Calculated properties

Task: estimate the r²SCAN+U+rVV10 result for triclinic Ni(O2)Cl in P-1.
Answer: calculated insulating-spin bandgap 2.77 eV

Task: estimate the r²SCAN+rVV10 result for monoclinic Cs3P2 in C2/c.
Answer: calculated insulating-spin bandgap 1.49 eV

Q: What does r²SCAN+U give for cubic Bi4Mn6O19 in I23?
A: The calculated insulating-spin bandgap is 2.41 eV.

Q: What does r²SCAN+U give for monoclinic Eu2Cr2O7 in C2/m?
A: The calculated insulating-spin bandgap is 4.18 eV.

Task: estimate the r²SCAN+rVV10 result for monoclinic Rb3Pa2PuTe6 in C2/m.
Answer: calculated insulating-spin bandgap 2.17 eV

Q: What does r²SCAN+rVV10 give for SrEuAsBr in R3m?
A: The calculated insulating-spin bandgap is 1.63 eV.

Q: What does DFT (r2SCAN) give for tetragonal CaRuO3 (calcium ruthenium trioxide) in I4/mcm?
A: The calculated insulating-spin bandgap is 0.42 eV.

Task: estimate the DFT (r2SCAN) result for monoclinic KMn5Se8 in C2/m.
Answer: calculated insulating-spin bandgap 1.25 eV

Task: estimate the r²SCAN+U+rVV10 result for tetragonal Rb6Mn2CrCl12 in I4/mmm.
Answer: calculated insulating-spin bandgap 4.85 eV

Task: estimate the DFT (r2SCAN) result for HgIr(PO4)2 in C2/m.
Answer: calculated insulating-spin bandgap 2.17 eV

Task: estimate the DFT (r2SCAN) result for rhombohedral Mg2MnAl3S8 in R-3m.
Answer: calculated insulating-spin bandgap 2.49 eV

Q: What does r²SCAN+rVV10 give for Tl4U3PuSe8 in R-3m?
A: The calculated insulating-spin bandgap is 2.18 eV.

Q: What does DFT (r2SCAN) give for orthorhombic Cs2KAm2Si4O14 in Cmmm?
A: The calculated insulating-spin bandgap is 3.53 eV.

Q: What does r²SCAN+rVV10 give for rhombohedral PaHIBr in R3m?
A: The calculated insulating-spin bandgap is 3.58 eV.

Q: What does DFT (r2SCAN) give for rhombohedral KTc(PO4)2 in R-3?
A: The calculated insulating-spin bandgap is 2.22 eV.

Q: What does r²SCAN+U+rVV10 give for trigonal Cs2NaNiBr6 in P-3m1?
A: The calculated insulating-spin bandgap is 2.29 eV.